Simulation summary

Formula & Symmetry & Method & Remark & Result \\
\hline
triclinic InPO$_{4}$·H$_{2}$O & No. 2 & DFT (r2SCAN) & - & heat of formation -1.86 eV atom⁻¹ \\
rhombohedral GaLaMn$_{6}$Sn$_{5}$ & No. 160 & DFT (r2SCAN) & - & maximum local magnetic moment 3.75 μ_B; J$_{s}$ 0.00 T; magnitude of the spin polarisation of the Fermi-level density of states 0.0 %; energy of the lowest non-ferromagnetic order relative to the ferromagnetic state -18 meV per magnetic atom \\
orthorhombic IrLaSe$_{3}$ & No. 62 & hybrid DFT (HSE06) & - & calculated direct band gap 1.02 eV \\
Cs2CaCrF6 & I4/mmm & r²SCAN+U & the magnetic order is undecided & magnetization M 0.40 μB/atom \\